Calculated properties

Calculations on a single H2O inserted into amorphous In-Ga-Zn oxide (1:4:1 cation ratio) as an intact molecule or an OH pair (Fermi level set to the conduction-band minimum, against water vapor) with DD-PBE0 (remark: a learned potential made the glass; not checked against measurements, and a related check on crystals missed; without dispersion) yield a formation-energy standard deviation over sites beside voids, charge 0, dissociated as 2 OH of 0.37 eV and a standard deviation over near-void sites of the q = 0 formation energy, molecularly incorporated of 0.23 eV.
With DD-PBE0, we obtain for one incorporated water molecule, molecular or as an OH pair, in amorphous Ga-Zn-O with atomic ratio Ga:Zn = 1:1 (Fermi level set to the conduction-band minimum, against water vapor) (remark: a learned potential made the glass; not checked against measurements, and a related check on crystals missed; without dispersion) a formation-energy standard deviation over sites beside voids, charge 0, dissociated as 2 OH of 0.46 eV and a standard deviation over near-void sites of the q = 0 formation energy, molecularly incorporated of 0.19 eV.